{"formula": "Ge3SeTe2", "sg": "P3m1", "xc": "DFT-r2SCAN", "electron effective mass [m0]": 0.23}
{"formula": "Si2HCl5", "sg": "P21/c", "case": "at 1.5 GPa", "xc": "r2SCAN+D3(BJ)-ATM", "remark": "doubtful", "electron effective mass [m0]": 2.17}
{"formula": "double perovskite strontium aluminum tantalate", "sg": "Fm-3m", "xc": "WC", "electron effective mass [m0]": 0.79}
{"formula": "MgGaF5", "sg": "C2/c", "case": "biaxial ε∥ = -3.6%, (100) plane", "xc": "DFT-r2SCAN", "electron effective mass [m0]": 0.58}
{"formula": "moganite (silicon dioxide)", "case": "+1.5% [100] uniaxial strain", "xc": "MGGAC", "electron effective mass [m0]": 0.51, "observed": "SiO2 (amorphous): electron mass 0.5 m_e (film, tunnelling effective mass, thermally grown thin oxide, Fowler-Nordheim tunnelling)"}
{"formula": "Mg2VO3", "sg": "Immm", "case": "+2% uniaxial strain along [010]", "xc": "DFT-PBEsol", "electron effective mass [m0]": 0.38}
{"formula": "Mg2SnO4", "sg": "C2/m", "case": "-0.75% uniaxial strain along [100]", "xc": "DFT-PBEsol", "electron effective mass [m0]": 0.29}
{"formula": "Cs2SCl2Br4", "sg": "I4/mmm", "xc": "DFT-HSE06", "electron effective mass [m0]": 0.56}
{"formula": "Lu2ScAlO6", "sg": "C2/m", "xc": "r2SCAN+D3(BJ)-ATM", "electron effective mass [m0]": 0.62}
{"formula": "cinnabar-type mercuric selenide", "case": "+3.6% shear, axes [11-20] and [1-100]", "xc": "optB88-vdW", "electron effective mass [m0]": 0.59, "observed": "unstrained HgSe (zinc blende, F-43m): electron mass 0.03 m_e"}
{"formula": "InAl3As3Bi", "sg": "Amm2", "xc": "AK13", "electron effective mass [m0]": 0.14}
{"formula": "MgGeAs2", "sg": "I-42d", "case": "+1.2% biaxial strain in the (100) plane", "xc": "TASK", "electron effective mass [m0]": 0.17}